* diamond cubic Si in Fd-3m, N on Si's site next to Zn on Si's site: HSE06 (remark: at or just beyond a band edge in HSE06) transition level ε(0/+1) measured from the VBM -0.07 eV, transition level ε(0/+1) measured down from the CBM 1.21 eV
* InAlSe<sub>3</sub> in #12: r2SCAN+rVV10 d<sub>NN</sub>(Al–Se) 2.34 Å, d<sub>NN</sub>(In–Se) 2.63 Å
* AgMg<sub>2</sub>InS<sub>4</sub> in #121, silver antisite on the magnesium site: r2SCAN with HSE06 band edges number of unpaired electrons (q = +1) 0.00, number of unpaired electrons (q = 0) 1, number of unpaired electrons (q = -1) 0.00
* Ag<sub>2</sub>HgGeS<sub>4</sub> in #7, silver antisite on the mercury site, in the growth that favours it most: r2SCAN with HSE06 band edges (remark: further charges may be stable) defect formation energy at mid-gap 0.08 eV